First-principles data

Compound & Symmetry & Method & Plasma frequency along the a axis [eV] & b-axis plasma energy ħω_p [eV] & Intraband plasma frequency for c-axis polarisation [eV] & ω$_{p}$,mid/ω$_{p}$,min \\
\hline
RbNi2P2 & Cmcm & r2SCAN meta-GGA & 3.32 & 4.34 & 0.49 & 6.8 \\